[TASK on r²SCAN geometries] BP (F-43m) with Te on 1.56% of the P sites (6.7×10²⁰ cm⁻³), periodic array of neutral dopants, at the undoped r2SCAN lattice, no spin-orbit coupling (remark: not checked against measurements): dopant scattering potential for electrons (rms matrix element times cell volume, between states 0.69 Å⁻¹ apart and 0.04 eV from the band edge) = 13 eV Å³
[HSE06 on r²SCAN geometries] ZnO (hexagonal, P63mc) with 6.25% Mn occupancy on the Zn site (2.6×10²¹ cm⁻³), neutral dopants in a periodic supercell, undoped r2SCAN lattice parameters, without SOC (remark: not checked against measurements): dopant scattering potential for electrons (rms matrix element times cell volume, between states 0.60 Å⁻¹ apart and 1.05 eV from the band edge) = 21 eV Å³
[TASK on r²SCAN geometries] Ia-3 In2O3 with 4.8×10²⁰ Cl atoms/cm³ occupying 1.04% of the O positions, neutral dopants in a periodic supercell, undoped r2SCAN lattice parameters, without SOC (remark: not checked against measurements): dopant scattering potential for electrons (rms matrix element times cell volume, between states 0.54 Å⁻¹ apart and 0.99 eV from the band edge) = 26 eV Å³
[r2SCAN] InGaZnO4 (space group R3m) doped with 1.4×10²¹ cm⁻³ Mn on 11.1% of the In sites, non-SOC calculation, crystal with distinct Ga and Zn layers, ordered array of charge-neutral dopants, undoped lattice constants from r2SCAN (remark: not checked against measurements): dopant scattering potential for electrons (rms matrix element times cell volume, between states 0.73 Å⁻¹ apart and 1.51 eV from the band edge) = 28 eV Å³
[TASK on r²SCAN geometries] hexagonal InN (P63mc) in which Sn substitutes for 1.39% of the In (dopant concentration 4.5×10²⁰ cm⁻³), neutral dopants in a periodic supercell, undoped r2SCAN lattice parameters, without SOC (remark: not checked against measurements): dopant scattering potential for electrons (rms matrix element times cell volume, between states 0.37 Å⁻¹ apart and 0.90 eV from the band edge) = 60 eV Å³
[LAK on r²SCAN geometries] α-phase Ga2O3 (space group R-3c) with 3.12% of the Ga atoms replaced by Mo (1.3×10²¹ cm⁻³), neutral dopants in a periodic supercell, undoped r2SCAN lattice parameters, without SOC (remark: not checked against measurements): dopant scattering potential for electrons (rms matrix element times cell volume, between states 0.70 Å⁻¹ apart and 1.31 eV from the band edge) = 45 eV Å³